Computed values

crystal, space group, theory, result
AsSI, Pna21, r²SCAN+rVV10, theoretical Kane energy at the minimum direct band gap 0.08 eV; theoretical absorption onset relative to the band gap 0.05 eV
lead mercury iodide (PbHgI4), No. 8, r²SCAN+rVV10, theoretical E_g 1.41 eV